Simulation summary

Co1 Fe1 Ni4 Pt4 in P4mm, No. 99 by PBEsol+DMFT -> max. long-lived d moment (PM state) 2.581 μB, largest equal-time local magnetic moment of any d shell 2.799 μB
Fe2 Mn2 Pt3 in Imm2, No. 44 by HSE06 hybrid DFT -> average DOS within approximately ±0.2 eV of the Fermi level 0.423 states/eV per atom, spin polarization around the Fermi energy -22.86 %, largest single-site spin moment (m_max) 3.814 μB
As1 Bi1 Rb2 Sn2 in P3m1, No. 156, using the Rb2Sn2SbBi cell parameters by DFT (PBEsol) -> C44 10.80 GPa, Voigt-Reuss-Hill Poisson ratio ν_VRH 0.232, longitudinal wave velocity of the polycrystalline aggregate 2.520 km s⁻¹, transverse acoustic velocity v_T in polycrystalline form 1.489 km s⁻¹, θ_D^el 144.9 K
As1 Ba2 Ga1 Pd6 in R-3m, No. 166, [0001] axis strained uniaxially by -1.5% by r2SCAN meta-GGA -> mean ε_trans 0.520 %
N1 W1 in Pnma, No. 62 by DFT-LDA -> average DOS within approximately ±0.4 eV of the Fermi level 0.407 states/eV per atom
L12 PtNi3 in Pm-3m, No. 221, sheared by +1.2% between the [110] and [001] axes by r2SCAN meta-GGA -> largest single-site spin moment (m_max) 0.852 μB
Fe2Co3MnNi2 in Cmmm by PBEsol+DMFT (remark: not the ground state) -> max. long-lived d moment (PM state) 2.108 μB, largest equal-time local magnetic moment of any d shell 2.794 μB
Cs2 H6 Si1 in Fm-3m, No. 225, +2% uniaxial deformation along [001], cell otherwise fixed by DFT (PBEsol) -> calculated VBM–CBM gap 2.23 eV
Mg1 S1 Se1 Zn1 in R3m, No. 160, +2% equibiaxial strain in (10-10) by SCAN -> mean atomic volume 23.0 Å3/atom
Ge1 Si2 in P-3m1, No. 164, +2.4% biaxial strain in (0001), no Poisson relaxation by HSE06 hybrid DFT -> calculated VBM–CBM gap 0.78 eV
Al4 In2 N5 P1 in P3m1, No. 156 by WC (remark: doubtful: it includes the strain energy of another functional's geometry) -> ΔH_f -0.72 eV per atom
Ba4 Bi4 Ge1 Sn1 in Cm, No. 8, +2.4% equibiaxial strain in (010) by HSE06 hybrid DFT -> calculated VBM–CBM gap 0.00 eV
Au1 Fe1 Ti4 in P4/mmm, No. 123 by vdW-DF-cx -> calculated VBM–CBM gap 0.00 eV
C2HgN2O2 in C2/m by r2SCAN+D3(BJ) -> mean atomic volume 14.7 Å3/atom
Ge5S3Te2 in Immm by DFT (PBEsol) -> ΔH_f -0.16 eV per atom
B3 Ga1 N4 in Imm2, No. 44, P = 8 GPa by GFN1-xTB (tight binding) -> calculated min. direct gap 1.128 eV
Ga5 Si1 Sr5 in P-6m2, No. 187 by DFT (PBEsol) -> average DOS within approximately ±0.4 eV of the Fermi level 0.367 states/eV per atom
Ba3 O6 Pb1 Sr2 in C2, No. 5, using the Ba3Sr2CaO6 cell parameters by mBJ -> calculated min. direct gap 3.716 eV
Mo3 O8 Sr2 in C2/m, No. 12 by DFT (PBEsol) -> real part of the complex refractive index at 589 nm 2.113, real part of the complex refractive index at 193 nm 2.578, k at 193 nm 0.904
Ba4SbTe2I in Cmme by HSE03 (remark: doubtful: it includes the strain energy of another functional's geometry) -> total energy with respect to the I4/mmm-ordered phase 15.42 meV/atom
Ti12Cu3Ni in I4/mmm, +2% uniaxial strain along [110] by HSE06 hybrid DFT -> calculated VBM–CBM gap 0.00 eV
Fe2NiZnP in P4/mmm by WC (remark: not the ground state; doubtful: it includes the strain energy of another functional's geometry) -> ΔH_f 0.25 eV per atom
Be2 S5 Zn3 in R3m, No. 160, [0001] axis strained uniaxially by +2.4% by HSE06 hybrid DFT -> mean atomic volume 17.9 Å3/atom
Sc4 Se1 Te3 in Fm-3m, No. 225 by WC -> average DOS within approximately ±0.4 eV of the Fermi level 0.772 states/eV per atom